First-principles data

Formula; Space group; Theory; Result
TcMn₄OsZn₂C; Pmmm; DFT-r2SCAN; "mass per unit volume 9.30 g cm⁻³; decomposition energy (negative if stable) 93 meV atom⁻¹; cohesive energy Ec 4.22 eV per atom; electronic density of states at the Fermi level N(EF) 0.49 per eV per atom"
CeTm₂O₄; C2/m; r2SCAN+U; "mass per unit volume 8.63 g cm⁻³; decomposition energy (negative if stable) 146 meV atom⁻¹"
ThMn₄C₄; I4/m; DFT-r2SCAN; "mass per unit volume 8.04 g cm⁻³; decomposition energy (negative if stable) 99 meV atom⁻¹; cohesive energy Ec 5.56 eV per atom; electronic density of states at the Fermi level N(EF) 0.41 per eV per atom"
Mg₆ZnFe₁₇O₃₁N; P1; DFT-r2SCAN; "mass per unit volume 4.75 g cm⁻³; decomposition energy (negative if stable) 12 meV atom⁻¹; cohesive energy Ec 5.20 eV per atom"
ScZrTa₃C₅; R3m; DFT-r2SCAN; "mass per unit volume 10.50 g cm⁻³; decomposition energy (negative if stable) 17 meV atom⁻¹; cohesive energy Ec 8.01 eV per atom; electronic density of states at the Fermi level N(EF) 0.20 per eV per atom"
In₂WO₃; P1̄; DFT-r2SCAN; "mass per unit volume 7.48 g cm⁻³; cohesive energy Ec 5.08 eV per atom; electronic density of states at the Fermi level N(EF) 0.11 per eV per atom"
HfV₂O₅; Cmc2₁; r2SCAN+U; "mass per unit volume 6.06 g cm⁻³; decomposition energy (negative if stable) 54 meV atom⁻¹"
GeMoO₄; Cc; DFT-r2SCAN; "mass per unit volume 6.33 g cm⁻³; decomposition energy (negative if stable) 20 meV atom⁻¹; cohesive energy Ec 5.42 eV per atom; electronic density of states at the Fermi level N(EF) 0.11 per eV per atom"
Rh₂Sb; Fm3̄m; DFT-r2SCAN; "mass per unit volume 10.08 g cm⁻³; decomposition energy (negative if stable) 4 meV atom⁻¹; cohesive energy Ec 4.82 eV per atom; electronic density of states at the Fermi level N(EF) 0.40 per eV per atom"
SnSe₇; P1; r2SCAN+rVV10; "mass per unit volume 4.61 g cm⁻³; decomposition energy (negative if stable) 38 meV atom⁻¹; cohesive energy Ec 2.93 eV per atom"
NbFe₂Au₇; P4/nmm; DFT-r2SCAN; "mass per unit volume 16.05 g cm⁻³; decomposition energy (negative if stable) 33 meV atom⁻¹; cohesive energy Ec 3.99 eV per atom; electronic density of states at the Fermi level N(EF) 0.44 per eV per atom"
FeB₄N₄; R3̄m; DFT-r2SCAN; "mass per unit volume 4.27 g cm⁻³; decomposition energy (negative if stable) 203 meV atom⁻¹; cohesive energy Ec 6.42 eV per atom; electronic density of states at the Fermi level N(EF) 0.13 per eV per atom"
TiNb₂O₅; Cc; r2SCAN+U; "mass per unit volume 5.73 g cm⁻³; decomposition energy (negative if stable) 25 meV atom⁻¹"
LiMn₂Hg; Fm3̄m; DFT-r2SCAN; "mass per unit volume 7.92 g cm⁻³; decomposition energy (negative if stable) 150 meV atom⁻¹; cohesive energy Ec 2.16 eV per atom; electronic density of states at the Fermi level N(EF) 0.57 per eV per atom"
InBS₃; Cc; r2SCAN+rVV10; "mass per unit volume 3.93 g cm⁻³; decomposition energy (negative if stable) 61 meV atom⁻¹; cohesive energy Ec 4.20 eV per atom"
Zn5Te3Se2; P1; r2SCAN+rVV10; "mass per unit volume 5.60 g cm⁻³; decomposition energy (negative if stable) 14 meV atom⁻¹; cohesive energy Ec 2.77 eV per atom"
Ti(CO₃)₂; P2₁/c; r2SCAN+rVV10; "mass per unit volume 2.93 g cm⁻³; decomposition energy (negative if stable) 27 meV atom⁻¹; cohesive energy Ec 6.18 eV per atom"
W₂FeB₂; Immm; DFT-r2SCAN; "mass per unit volume 14.30 g cm⁻³; cohesive energy Ec 6.96 eV per atom; electronic density of states at the Fermi level N(EF) 0.411 per eV per atom"
TbFe₂Al₂B; P4/mmm; DFT-r2SCAN; "mass per unit volume 6.33 g cm⁻³; decomposition energy (negative if stable) 76 meV atom⁻¹; electronic density of states at the Fermi level N(EF) 0.48 per eV per atom"
YCu₃Ru₄O₁₂; Im3̄; r2SCAN+U; "mass per unit volume 7.02 g cm⁻³; decomposition energy (negative if stable) 58 meV atom⁻¹; electronic density of states at the Fermi level N(EF) 0.28 per eV per atom"
Li₂₂Cu₄O₁₃; I4/m; DFT-r2SCAN; "mass per unit volume 2.91 g cm⁻³; decomposition energy (negative if stable) 104 meV atom⁻¹; cohesive energy Ec 3.90 eV per atom"
BeSnBi₂; P3m1; r2SCAN+rVV10; "mass per unit volume 7.91 g cm⁻³; decomposition energy (negative if stable) 61 meV atom⁻¹; cohesive energy Ec 3.05 eV per atom; electronic density of states at the Fermi level N(EF) 0.13 per eV per atom"
ZrNbFe₄; F4̄3m; r2SCAN+rVV10; "mass per unit volume 7.98 g cm⁻³; decomposition energy (negative if stable) 27 meV atom⁻¹; cohesive energy Ec 5.50 eV per atom; electronic density of states at the Fermi level N(EF) 0.84 per eV per atom"
Rb2MgHfO4; Pnnm; DFT-r2SCAN; "mass per unit volume 6.24 g cm⁻³; decomposition energy (negative if stable) 112 meV atom⁻¹; cohesive energy Ec 5.27 eV per atom"